Calculations on CdNbPt2 in P4/mmm with optB86b-vdW yield a formation energy per atom of -0.6 eV per atom.

With rMS-RPBEl, we obtain for BaCuSbSn in Cmcm, #63 (remark: doubtful: it includes the strain energy of another functional's geometry) a formation energy per atom of -0.5 eV per atom.

With SCAN+rVV10, we obtain for Pb2S3TeZn2 in Pm, #6 a formation energy per atom of -0.6 eV per atom.

Calculations on Au8FeMnSc2 in I4/mmm, #139 with PBEsol yield a formation energy per atom of -0.4 eV per atom.